rev-vdW-DF2 predicts that MoWO6 (Pm, #6) ((001) in-plane biaxial strain of -2%) has a calculated band gap of 1.0 eV. vdW-DF-C09 gives Ir5La (P6/mmm, #191) (lattice fixed to that of LaCu5) a calculated band gap of 0.0 eV. When unstrained Ir5La (D2d, P6/mmm) is measured, the band gap is 0 eV (a metal, no gap).